First-principles data

CH<sub>3</sub>CH<sub>2</sub>OH on the (0001) surface of ruthenium precovered with 5.9 chlorine atoms per nm², 1.02 nm² cell
functional: RPBE//rev-vdW-DF2
remark: the same calculation in rev-vdW-DF2 missed its lab check on clean surfaces
chemisorption or physisorption energy (negative if bound): -0.18 eV
adsorption energy penalty vs. the clean surface (positive = weaker binding): -0.16 eV

HCOOH on CH<sub>2</sub>CHCH<sub>2</sub>/Mo(321) at a precoverage of 2.7 CH<sub>2</sub>CHCH<sub>2</sub>/nm², 1.11 nm² cell
functional: rev-vdW-DF2
remark: this method missed its lab check on clean surfaces
chemisorption or physisorption energy (negative if bound): -1.63 eV
adsorption energy penalty vs. the clean surface (positive = weaker binding): 0.13 eV